Simulation summary

rev-vdW-DF2 on r²SCAN+rVV10 geometries gives one Ag atom on free-standing monolayer 1H-MoS2 with two S vacancies, one in each face and as close as they can be, at 2% biaxial tension (remark: the same calculation in r2SCAN+rVV10 missed its lab check) a binding strength at the deepest site, measured from the isolated atom (positive if bound) of 2.34 eV, a ΔE$_{TS}$ for atom permeation, referenced to the gas-phase atom of 0.53 eV, an energy at the global minimum site vs. adatom on the pristine sheet of -1.78 eV and an energy change from an adatom on the pristine sheet to the transition state for crossing the sheet of 1.09 eV. ωB97M-V//r²SCAN+rVV10 gives the reaction O-H* + HfCp(NMe2)3 → O-Hf(C5H5)(NMe2)2* + HNMe2 (HfCp(NMe2)3 = (cyclopentadienyl)tris(dimethylamido)hafnium) at a full inhibitor layer of iodoethane (bound by EtI → C2H5* + I*; 1.7 per nm²) on amorphous HfO$_2$ film surface with an areal OH density of 6.7/nm² (1.19 nm² supercell) (remark: not checked against measurements; from a constrained structure, not a true saddle; one patch of a glass that a learned potential made) a transition-state energy relative to the separated reactants of -0.37 eV, an activation barrier from the adsorbed state of 0.75 eV and a change in transition-state energy on inhibition, inhibited minus uninhibited, most favourable site on each surface of 1.43 eV. transition-state theory on r²SCAN+rVV10 gives (1,3-cyclohexadiene)(p-cymene)ruthenium adsorbed on a full inhibitor layer of acetic acid (bound by AcOH + NH2* → C2H3O2* + NH3; 4.3 per nm²) on amorphous Si3N4 with 4.3 NH2 and 4.3 NH per nm² (1.16 nm² cell, gas at 10 Pa) (remark: not checked against measurements; one patch of a glass that a learned potential made; the slab has a lower form; with estimated vibrations) a log10 θ$_{mol}$,eq (fractional, non-reactive) at 250 °C of -6.7. HISS + one-dimensional multiphonon theory with HSE06 coupling predicts that W incorporated on the Zr sublattice in baddeleyite (ZrO$_2$) (μ$_{tot}$(q = 0) = 2 μB, μ$_{tot}$(q = -1) = 3 μB) (remark: from an extrapolated curve; other routes probably dominate; such values missed their lab check badly, and real capture can be far faster) has a direct NMP electron capture cross section, 300 K, charge state 0 of 1.4e-17 cm². PBEsol predicts that the band of the antisymmetric C-H stretch of CH3 bonded to N (the higher in wavenumber of 2 such; 3 modes per cell) at the reacting site before the step O-Hf(C5H5)(NMe2)2* → O-HfH(C5H5)(NMe2)* + MeN=CH2 (earlier: HfCp(NMe2)3 binds at O-H and loses NMe2 as HNMe2) on hydroxylated (101) face of α-cristobalite SiO$_2$ with 4.9 OH nm⁻² present as single silanols (cell area 1.6 nm²) (remark: such values missed their lab check in r2SCAN+rVV10) has an intensity-weighted band centre (harmonic) of 3026 cm^-1. transition-state theory on ωB97M-V//r²SCAN+rVV10 gives the reaction Mo(CO)6 → Mo(CO)5* + CO at a full inhibitor layer of (dimethylamino)dimethyl(octyl)silane (bound by SiMe2(nOct)(NMe2) + H* → SiC10H23* + C2H7N; 2.7 per nm²) on amorphous Al$_2$O$_3$ film surface with an areal OH density of 7.2/nm² (1.11 nm² supercell, gas pressure 10 Pa) (remark: not checked against measurements; from a constrained structure, not a true saddle; one patch of a glass that a learned potential made; the slab has a lower form; with estimated vibrations) an Arrhenius activation energy for reaction from the adsorbed state (250 °C) of 6.48 eV, a log10 of the surface reaction rate constant relative to the adsorbed state, k in s⁻¹, T = 250 °C of -50.2 and a log10 of the probability of reaction per gas-surface collision at 250 °C of -60.3. transition-state theory on ωB97M(2)//PBE0-D3(BJ) predicts that the gas-phase reaction Sn(tBu)(NMe2)3 + NH3 → Sn(tBu)(NH2)(NMe2)2 + HNMe2 (remark: not checked against measurements; the barrier from the reactants' complex may be much higher) has a log10 k$_{eff}$ (s⁻¹) per molecule at 100 Pa co-reactant pressure and 200 °C of -3.6, a log10 k$_{eff}$ (s⁻¹) per molecule at 100 Pa co-reactant pressure and 300 °C of -2.6 and a log10 k$_{eff}$ (s⁻¹) per molecule at 100 Pa co-reactant pressure and 400 °C of -1.9. LC-ωPBE-D3(BJ)/SMD//B3LYP-D4 with no outer waters predicts that the aqueous equilibrium [Ga(C2H8N2)(H2O)4]³⁺ + C2H8N2 ⇌ [Ga(C2H8N2)2(H2O)2]³⁺ + 2 H2O (ligand, in any protonation state: ethylenediamine) (remark: the same calculation in ωB97M-V/SMD missed its lab check; the method's mean absolute error on like measurements is 8.8 log units) has a common logarithm of the equilibrium binding constant at 25 °C of 18.7. ωB97M(2)//PBE0-D3(BJ) gives the gas-phase reaction Zr(OMe)3(OEt) → Zr(OMe)3 + OEt (remark: not checked against measurements) a BDE_298 of 469.1 kJ mol⁻¹. harmonic transition-state theory on RPBE//rev-vdW-DF2 gives the reaction Cu(P(CH$_3$)$_3$)* → Cu* + P(CH$_3$)$_3$* on Al-terminated θ-CuAl$_2$(001) a log10 k$_f$(200 °C) in s⁻¹ of 3.0, a log10 k$_f$(300 °C) in s⁻¹ of 4.7 and a log10 k$_f$(400 °C) in s⁻¹ of 5.9. PBEsol gives random vacancies on the Co sublattice of cubic CoAl (No. 221) (defect-to-lattice-site ratio 11.8:100, corresponding to 24% of the cobalt positions) a mass density of 5.41 g cm⁻³ and a volume change relative to the perfect crystal with the same number of lattice sites (uncertainty at least 0.5 percentage points) of -1.5 %. RPBE on r²SCAN+rVV10 geometries gives single Au atom on defective monolayer h-BN (free-standing, 4-atom vacancy: one N and its three first neighbours) (remark: the same calculation in r2SCAN+rVV10 missed its lab check) a binding strength at the deepest site, measured from the isolated atom (positive if bound) of 2.75 eV and an energy at the global minimum site vs. adatom on the pristine sheet of -2.94 eV. DD-PBE0 on HSE06 geometries gives As on Si's site next to a vacancy of Si in 4H-SiC (P63mc) (4H polytype, charge -2, spin 1/2, on the quasi-cubic site of Si and the quasi-cubic site of Si, about C1 symmetry, nucleus: C with 4 Si at 1.87 to 1.91 Å, 2.92 Å from the atom with the most spin) a carbon-13 contact hyperfine coupling of 16.0 MHz, a ¹³C anisotropic hyperfine parameter b (A∥ = a + 2b) of 3.39 MHz and a ∫(ρ↑ − ρ↓) dV over the atom's Voronoi cell of 0.032 electrons. RPBE//r²SCAN+rVV10 predicts that the reaction C6H13S* → C6H12 + SH* at a full inhibitor layer of hexanethiol (bound by HexSH → C6H13S* + ½ H2; 5.7 per nm²) on bare Ru(0001) (1.57 nm² cell) (remark: r2SCAN+rVV10 missed its lab check on layers' densities and losses) has a reaction energy excluding product desorption of 1.31 eV. r²SCAN-D4//ωB97X-D3(BJ) gives the dissociative attachment process e + GeF$_3$(NH$_2$) → F + GeF$_2$(NH$_2$)⁻ in the gas phase (remark: not checked against measurements) a thermodynamic threshold (T = 0 K) of 2.58 eV. r2SCAN gives oxygen vacancy in amorphous Ga–Zn–O (Ga:Zn = 2:1) (sample #8, 168 atoms) (remark: a learned potential made the glass; not checked against measurements; corrected for the glass's own relaxation) a long-range migration barrier from the lowest-energy site, charge state +2 of 1.51 eV.